First-principles data

| compound | case | method | remark | result |
|---|---|---|---|---|
| gaseous MgH(OiPr) | name: hydrido(isopropoxo)magnesium | ωB97X-D3(BJ) | - | zero-point vibrational energy (ZPVE) 2.814 eV |
| Y-doped wurtzite Al$_{0.67}$Sc$_{0.33}$N with Y on 8.33% of cation sites | (0001) film, +2% epitaxial strain, one Al$_{28}$Sc$_{16}$Y$_{4}$N$_{48}$ SQS supercell | r2SCAN+rVV10 | - | (Z*$_{11}$ + Z*$_{22}$)/2 of Al, mean, with axis 3 along c 2.68 e; mean Born dynamical charge of Al along [0001] or [001] (c axis) 2.81 e; (Z*$_{11}$ + Z*$_{22}$)/2 of Sc, mean, with axis 3 along c 2.99 e; mean Born dynamical charge of Sc along [0001] or [001] (c axis) 3.35 e; (Z*$_{11}$ + Z*$_{22}$)/2 of Y, mean, with axis 3 along c 3.17 e; mean Born dynamical charge of Y along [0001] or [001] (c axis) 3.44 e |
| β-Si$_{3}$N$_{4}$(0001) slab whose surface carries 6.0 F atoms and 6.0 NH species per nm² | etch step (*N)SiF3 + CHF3(g) → *N(CHF2) + SiF4(g) (CHF3 breaking the last Si-N back bond; once the site has reacted with 2 HF), A = 1.50 nm² per surface cell | r2SCAN+rVV10 | - | zero-point energy correction to the activation barrier, relative to the adsorbed state -0.05 eV; zero-point correction to the apparent activation barrier, measured from the separated reactants -0.03 eV; ZPE contribution to the adsorption energy of the unreacted adsorbed state 0.02 eV; reaction ZPE change, ΔZPE_rxn (separated products minus separated reactants) 0.00 eV |
| 3C-SiC (space group F-43m) doped with 3.0×10²¹ cm⁻³ P occupying 6.25% of the C sites | neutral dopants in a periodic supercell, undoped r2SCAN lattice parameters, without SOC | TASK on r2SCAN geometries | not checked against measurements; the Fermi level is uncertain | Fermi level position with respect to the conduction band edge (E$_{F}$ − E$_{c}$) 0.940 eV |
| CH$_{3}$C(O)CH$_{2}$O* dissociation to CH$_{3}$C(CH$_{2}$)O* + O* at the (111) surface of copper | - | harmonic transition-state theory on RPBE//rev-vdW-DF2 | - | log10 k$_{f}$(200 °C) in s⁻¹ -0.1; log10 k$_{f}$(300 °C) in s⁻¹ 2.1; log10 k$_{f}$(400 °C) in s⁻¹ 3.6; log10 of the reverse reaction rate per site in s⁻¹ at unit coverages and 300 °C 7.3 |
| F⁻ production by DEA to gas-phase ZrFCl$_{3}$ with ZrCl$_{3}$ as the neutral fragment | - | r2SCAN-D4//ωB97X-D3(BJ) | not checked against measurements | thermochemical threshold at 0 K 3.24 eV |
| monoclinic (P21/c) Hf0.5Zr0.5O2 with Gd on 6.25% of the cation sites and F on 3.12% of the anion sites | stress-free, one quasi-random Hf15Zr15Gd2O62F2 cell | hybrid DFT (HSE06) | not checked against measurements | short lattice constant of the pseudocubic cell 5.175 Å; intermediate axis length of the pseudocubic unit cell 5.204 Å; length of the longest pseudocubic cell edge 5.339 Å |
| isolated neutral V–Fe atom pair | in the lowest electronic state located | scalar-relativistic r2SCAN | - | energy difference ΔE between the second-lowest and lowest electronic configurations found at a separation of 0.8 Å 0.46 eV; energy difference ΔE between the second-lowest and lowest electronic configurations found at a separation of 0.9 Å 0.41 eV; energy difference ΔE between the second-lowest and lowest electronic configurations found at a separation of 1 Å 0.28 eV; energy difference ΔE between the second-lowest and lowest electronic configurations found at a separation of 1.1 Å 0.03 eV; energy difference ΔE between the second-lowest and lowest electronic configurations found at a separation of 1.2 Å 0.12 eV; energy difference ΔE between the second-lowest and lowest electronic configurations found at a separation of 1.3 Å 0.01 eV |
| Si-Si bond cleavage in SiF$_{3}$-SiH$_{3}$ (a cluster model of silicon) by HF$_{2}$⁻ in aqueous solution | 3 added explicit waters, c(etchant) = 1 mol/L, along the associative path | ωB97M-V/C-PCM//B3LYP-D4 | this method missed its lab check; in ωB97M-V/SMD it lies below a neighboring minimum, so is no barrier from that side | G(TS1) − G(separated reactants) for Si–F formation at 25 °C 18.5 kJ mol⁻¹ |
| gas-phase dissociation GeMe(OH)⁻ → Ge(OH) + CH3⁻ | - | ωB97M-V//ωB97X-D3(BJ) | not checked against measurements | ΔE$_{diss}$(0 K) 2.96 eV |
| Si-N cleavage reaction in the SiN_x wet etch by aqueous HCl (model cluster Si(NH$_{2}$)$_{2}$F-NHSiH$_{3}$) | 1 M pre-complexed etchant, +3 explicit H2O, associative route | r2SCAN-D4/SMD//B3LYP-D4 | this method missed its lab check | ΔG of the reactant complex vs. separated reactants (25 °C) -16.8 kJ mol⁻¹; G(TS1) − G(separated reactants) for Si–O formation at 25 °C 7.0 kJ mol⁻¹; free-energy difference at 25 °C (first intermediate, an adduct, minus separated reactants) -31.5 kJ mol⁻¹; Gibbs free energy change from the isolated reactants to the second transition state (hydrogen transfer) at 25 °C -6.1 kJ mol⁻¹; ΔG(separated reactants → adduct Int2) at 25 °C -32.6 kJ mol⁻¹; Gibbs energy ΔG of transition state 3 (hydrogen transfer step) with respect to infinitely separated reactants at 25 °C -31.0 kJ mol⁻¹ |
| dissociative ionization of gas-phase SiF$_{3}$(NH$_{3}$) by electron impact to give SiF$_{2}$(NH$_{3}$)⁺ + F + 2e⁻ | - | ωB97M-V//ωB97X-D3(BJ) | not checked against measurements | thermochemical threshold at 0 K 12.24 eV |